DFT results

When the reaction Ru(tmm)(CO)3 → Ru(tmm)(CO)2* + CO* (Ru(tmm)(CO)3 = tricarbonyl(trimethylenemethane)ruthenium) at a full inhibitor layer of pivalic acid (bound by tBuCOOH → C5H9O2* + ½ H2; 3.4 per nm²) on clean copper (111) surface (in-plane cell area 1.48 nm², pressure of the gas 10 Pa) is calculated with transition-state theory on rev-vdW-DF2//r²SCAN+rVV10 (remark: not checked against measurements; an unconfirmed saddle; the inhibitors move aside, over an unknown barrier; the product can fall back, so it assumes a further step that takes 1 s; with estimated vibrations), the log10 of net reaction events per site per second at 150 °C, disregarding competing reactions is -29.4, the log10 of net reaction events per site per second at 250 °C, disregarding competing reactions is -26.2 and the log10 of net reaction events per site per second at 350 °C, disregarding competing reactions is -24.1.
We ran transition-state theory on rev-vdW-DF2//r²SCAN+rVV10 on the reaction O-H* + Hf(NMe2)4 → O-Hf(NMe2)3* + HNMe2 (Hf(NMe2)4 = tetrakis(dimethylamido)hafnium) at a full inhibitor layer of ethanol (bound by EtOH + OH* → C2H5O* + H2O; 4.1 per nm²), less one molecule per cell, on amorphous TiO2 with 4.1 OH/nm² (in-plane cell area 1.46 nm², pressure of the gas 10 Pa) (remark: not checked against measurements; one patch of a glass that a learned potential made; with estimated vibrations) and found that its log10 of net reaction events per site per second at 150 °C, disregarding competing reactions is -5.6, its log10 of net reaction events per site per second at 250 °C, disregarding competing reactions is -5.7 and its log10 of net reaction events per site per second at 350 °C, disregarding competing reactions is -5.7.
When the reaction O-H* + WCl5 → O-WCl4* + HCl at a full inhibitor layer of aniline (bound by aniline + OH* → C6H6N* + H2O; 4.5 per nm²), less one molecule per cell, on amorphous Al2O3 with 7.2 OH/nm² (in-plane cell area 1.11 nm², pressure of the gas 10 Pa) is calculated with transition-state theory on optB88-vdW//r²SCAN+rVV10 (remark: not checked against measurements; a surface atom is drawn up, over an unknown barrier; an unconfirmed saddle; one patch of a glass that a learned potential made; the slab has a lower form; with estimated vibrations), the log10 of net reaction events per site per second at 250 °C, disregarding competing reactions is -10.6, the log10 of net reaction events per site per second at 400 °C, disregarding competing reactions is -8.4 and the log10 of net reaction events per site per second at 550 °C, disregarding competing reactions is -6.9.
When the reaction HfCp2Cl2 → Hf(C5H5)2Cl* + Cl* (HfCp2Cl2 = dichlorobis(cyclopentadienyl)hafnium) at a full inhibitor layer of (dimethylamino)trimethylsilane (bound by SiMe3(NMe2) → SiC5H14N* + ½ H2; 1.9 per nm²), less one molecule per cell, on clean ruthenium (0001) surface (in-plane cell area 1.57 nm², pressure of the gas 10 Pa) is calculated with transition-state theory on optB88-vdW//r²SCAN+rVV10 (remark: not checked against measurements; from a constrained structure, not a true saddle; the product can fall back, so it assumes a further step that takes 1 s; with estimated vibrations), the log10 of net reaction events per site per second at 150 °C, disregarding competing reactions is 1.2, the log10 of net reaction events per site per second at 250 °C, disregarding competing reactions is 0.8 and the log10 of net reaction events per site per second at 350 °C, disregarding competing reactions is -1.4.
When the reaction HfCl4 → HfCl3* + Cl* at a full inhibitor layer of acetylacetone (enol) (bound by Hacac → C5H7O2* + ½ H2; 2.7 per nm²), less one molecule per cell, on bare Co(0001) (1.47 nm² cell, gas at 10 Pa) is calculated with transition-state theory on rev-vdW-DF2//r²SCAN+rVV10 (remark: not checked against measurements; from a constrained structure, not a true saddle; the product can fall back, so it assumes a further step that takes 1 s; with estimated vibrations), the log10 of net reaction events per site per second at 150 °C, disregarding competing reactions is -4.3, the log10 of net reaction events per site per second at 250 °C, disregarding competing reactions is -3.2 and the log10 of net reaction events per site per second at 350 °C, disregarding competing reactions is -2.5.
When the reaction Mo(cht)(CO)3 → Mo(cht)(CO)2* + CO (Mo(cht)(CO)3 = tricarbonyl(cycloheptatriene)molybdenum) at a full inhibitor layer of butylphosphonic acid (bound by BuPO3H2 + OH* → PC4H10O3* + H2O; 3.4 per nm²) on amorphous SiO2 with 4.1 OH/nm² (in-plane cell area 1.45 nm², pressure of the gas 10 Pa) is calculated with transition-state theory on rev-vdW-DF2//r²SCAN+rVV10 (remark: not checked against measurements; from a constrained structure, not a true saddle; one patch of a glass that a learned potential made; the final products' energy is unknown; the slab has a lower form; with estimated vibrations), the log10 of net reaction events per site per second at 150 °C, disregarding competing reactions is -43.7, the log10 of net reaction events per site per second at 250 °C, disregarding competing reactions is -35.6 and the log10 of net reaction events per site per second at 350 °C, disregarding competing reactions is -30.1.
When the reaction Ru(tmm)(CO)3 → C7H5O3Ru* + H* (by C-H scission; Ru(tmm)(CO)3 = tricarbonyl(trimethylenemethane)ruthenium) at a full inhibitor layer of trimethoxy(propyl)silane (bound by Si(nPr)(OMe)3 → SiC5H13O2* + CH2O* + ½ H2; 2.0 per nm²), less one molecule per cell, on bare W(110) (1.48 nm² cell, gas at 10 Pa) is calculated with transition-state theory on rev-vdW-DF2//r²SCAN+rVV10 (remark: not checked against measurements; the reference layer relaxed to a lower form; with estimated vibrations), the log10 of net reaction events per site per second at 150 °C, disregarding competing reactions is 4.2, the log10 of net reaction events per site per second at 250 °C, disregarding competing reactions is 4.2 and the log10 of net reaction events per site per second at 350 °C, disregarding competing reactions is 4.1.
When the reaction Hf(NEtMe)4 → Hf(NEtMe)3* + NEtMe* (Hf(NEtMe)4 = tetrakis(ethylmethylamido)hafnium) on clean platinum (111) surface (in-plane cell area 1.07 nm², pressure of the gas 10 Pa) is calculated with transition-state theory on rev-vdW-DF2//r²SCAN+rVV10 (remark: this method missed its lab check on sticking probabilities; crowded by its periodic images; its electronic state is in doubt; the product can fall back, so it assumes a further step that takes 1 s; the saddle may be that of another motion), the log10 of net reaction events per site per second at 150 °C, disregarding competing reactions is -0.7, the log10 of net reaction events per site per second at 250 °C, disregarding competing reactions is -0.5, the log10 of net reaction events per site per second at 350 °C, disregarding competing reactions is -0.3 and the log10 of net reaction events per site per second at 450 °C, disregarding competing reactions is -0.1.
We ran transition-state theory on optB88-vdW//r²SCAN+rVV10 on the reaction O-H* + MoO2Cl2 → O-MoO2Cl* + HCl at a full inhibitor layer of (dimethylamino)trimethylsilane (bound by SiMe3(NMe2) + H* → SiC3H9* + C2H7N; 2.7 per nm²), less one molecule per cell, on amorphous MoO3 with 4.1 OH/nm² (model of the native oxide on Mo) (in-plane cell area 1.46 nm², pressure of the gas 10 Pa) (remark: not checked against measurements; a structure isn't fully relaxed; from a constrained structure, not a true saddle; one patch of a glass that a learned potential made; with estimated vibrations) and found that its log10 of net reaction events per site per second at 250 °C, disregarding competing reactions is 1.6, its log10 of net reaction events per site per second at 400 °C, disregarding competing reactions is 1.1 and its log10 of net reaction events per site per second at 550 °C, disregarding competing reactions is 0.7.
When the reaction O-[C3H9Si]* + Hf(NMe2)4 → O-Hf(NMe2)3* + [C3H9Si]NMe2 (Hf(NMe2)4 = tetrakis(dimethylamido)hafnium) at a full inhibitor layer of (dimethylamino)trimethylsilane (bound by SiMe3(NMe2) + H* → SiC3H9* + C2H7N; 2.7 per nm²), less one molecule per cell, on a-WO3 with 4.1 OH/nm² (W native oxide model) (in-plane cell area 1.46 nm², pressure of the gas 10 Pa) is calculated with transition-state theory on optB88-vdW//r²SCAN+rVV10 (remark: not checked against measurements; from a constrained structure, not a true saddle; one patch of a glass that a learned potential made; the constraint may raise the top; with estimated vibrations), the log10 of net reaction events per site per second at 150 °C, disregarding competing reactions is -25.3, the log10 of net reaction events per site per second at 250 °C, disregarding competing reactions is -21.6 and the log10 of net reaction events per site per second at 350 °C, disregarding competing reactions is -19.0.
We ran transition-state theory on optB88-vdW//r²SCAN+rVV10 on the reaction Mo(cht)(CO)3 → Mo(cht)(CO)2* + CO (Mo(cht)(CO)3 = tricarbonyl(cycloheptatriene)molybdenum) at a full inhibitor layer of acetylacetone (enol) (bound by Hacac + NH2* → C5H7O2* + NH3; 3.4 per nm²) on non-crystalline Si3N4 with 4.3 surface NH2 and 4.3 surface NH per square nanometer (in-plane cell area 1.16 nm², pressure of the gas 10 Pa) (remark: not checked against measurements; from a constrained structure, not a true saddle; its edge-sharing tetrahedra may be unusually reactive; one patch of a glass that a learned potential made; the final products' energy is unknown; the slab has a lower form; with estimated vibrations) and found that its log10 of net reaction events per site per second at 150 °C, disregarding competing reactions is -68.4, its log10 of net reaction events per site per second at 250 °C, disregarding competing reactions is -55.7 and its log10 of net reaction events per site per second at 350 °C, disregarding competing reactions is -47.0.
We ran transition-state theory on r²SCAN+rVV10 on the reaction Ru(tmm)(CO)3 → Ru(tmm)(CO)2* + CO* (Ru(tmm)(CO)3 = tricarbonyl(trimethylenemethane)ruthenium) at a full inhibitor layer of butanethiol (bound by BuSH → C4H9S* + ½ H2; 5.6 per nm²), less one molecule per cell, on clean TiN(100) (in-plane cell area 1.78 nm², pressure of the gas 10 Pa) (remark: not checked against measurements; a structure isn't fully relaxed; an upper limit; from a constrained structure, not a true saddle; the final products' energy is unknown; the inhibitors move aside, over an unknown barrier; the reference layer relaxed to a lower form; the true top may be higher; with estimated vibrations) and found that its log10 of net reaction events per site per second at 150 °C, disregarding competing reactions is -28.5, its log10 of net reaction events per site per second at 250 °C, disregarding competing reactions is -23.5 and its log10 of net reaction events per site per second at 350 °C, disregarding competing reactions is -20.1.